Simulation summary

With r²SCAN, we obtain for monoclinic RhPdGa2 [C2/m, No. 12] an average Bader volume of Rh of 16.6 Å³, an average Bader volume of Pd of 16.6 Å³ and an average Bader volume of Ga of 11.6 Å³.

With r²SCAN+rVV10, we obtain for orthorhombic C3H8MgN2O6 [P212121, No. 19] an electron m* (∥ a) of 2.3 m_0 and an effective electron mass in the b direction of 16 m_0.

Calculations on tetragonal CuAuGe [P4/nmm, No. 129] with r²SCAN yield a small-sphere absorption in water over the 400–700 nm range of 12 μm²/μm³ and a small-sphere absorption in water over the 700–1350 nm range of 3.3 μm²/μm³.

With r²SCAN, we obtain for rhombohedral YPt4Al3 [R-3m, No. 166] a DOS at the Fermi level (SOC included) of 0.23 per eV per atom and an E_coh (SOC) of 5.58 eV atom⁻¹.

With r²SCAN+rVV10, we obtain for monoclinic Rb2PbZn2Se4 [C2/m, No. 12] an electron effective mass m* of 0.48 m_0.

Calculations on monoclinic SrCuRuO6 [C2, No. 5] with r²SCAN+U yield a spontaneous magnetization of 0.097 T.

Calculations on rhombohedral V6CN3 [R3, No. 146] with r²SCAN yield an average Bader volume of V of 9.8 Å³, an average Bader volume of C of 10.7 Å³ and an average Bader volume of N of 9.6 Å³.

With r²SCAN, we obtain for orthorhombic Sr2PaN3 [Fddd, No. 70] an average net Bader charge per Sr atom of 1.44 e, an average net Bader charge per Pa atom of 2.48 e and an average net Bader charge per N atom of -1.78 e.

With r²SCAN+rVV10, we obtain for tetragonal Rb4FeSe4 [P42/nmc, No. 137] a heat of formation of -1.05 eV atom⁻¹.

Calculations on trigonal Fr3Sb2Br9 [P-3m1, No. 164] with r²SCAN+rVV10 yield an energy offset between the first and second valence bands of 1.28 eV.

Calculations on monoclinic YAgW2O8 [C2/m, No. 12] with r²SCAN shifted to the HSE06 gap yield an index of refraction for b-polarized light (589 nm) of 2.17, a n at 589 nm along the indicatrix axis 17° from the crystallographic c axis of 2.19 and an index of refraction at 21° to the a-axis for a wavelength of 589 nm of 2.22.

With r²SCAN, we obtain for orthorhombic CePtSn [Pnma, No. 62] a slope of ln(magnetic moment) vs. ln(volume) of 0.80 and a bulk modulus (K) of 98.4 GPa.